We ran DFT (r2SCAN) on SnVO4 in Pnc2 (remark: doubtful: the gap is so narrow that the bands may be inverted) and found that its hole mass (harmonic mean over directions) is 1.697 m_e.
When ordered In0.75Ga0.25P in Amm2 (pressure: 6 GPa) is calculated with DFT (PBE), the hole mass (harmonic mean over directions) is 0.169 m_e.
When cesium silver bismuth chloride double perovskite is calculated with DFT (r2SCAN), the hole mass (harmonic mean over directions) is 0.436 m_e.
When ordered Cd0.25Zn0.75O in Cm (ε_[100] = -1%, uniaxial) is calculated with RPBE, the hole mass (harmonic mean over directions) is 0.298 m_e.
We ran DFT (PBEsol) on marcasite iron(II) disulfide ((001)-plane biaxial strain: +2%, cell clamped out of plane) (remark: doubtful) and found that its hole mass (harmonic mean over directions) is 1.975 m_e.
When PbSrAsBr in Pmm2 is calculated with PBE+D3(BJ), the hole mass (harmonic mean over directions) is 0.840 m_e.
We ran PBE+D2 on Si2GeO6 in C222 (remark: doubtful) and found that its hole mass (harmonic mean over directions) is 3.042 m_e.
When Ti2CaSrO6 in I-42m is calculated with WC (remark: doubtful), the hole mass (harmonic mean over directions) is 1.930 m_e.
When Zr3PbSr2O9 in P4/mmm (pressure: 4 GPa) is calculated with DFT (PBE), the hole mass (harmonic mean over directions) is 1.574 m_e.
When W3MoS8 in Imm2 (-1% uniaxial strain along [100]) is calculated with PBE+D3(BJ), the hole mass (harmonic mean over directions) is 0.680 m_e, the energy relative to the unstrained cell is 1.392 meV/atom and the uniaxial stress, positive in tension is -2.455 GPa.
We ran PBEsol+D3 on Al3PAs2 in Cmc2_1 (+3% strain along [010], no Poisson relaxation) and found that its hole mass (harmonic mean over directions) is 0.323 m_e.
When Ti2ZrHfO8 in C222 ((001) biaxial strain, ε = +1.5%) is calculated with DFT (PBE) (remark: doubtful), the hole mass (harmonic mean over directions) is 3.043 m_e.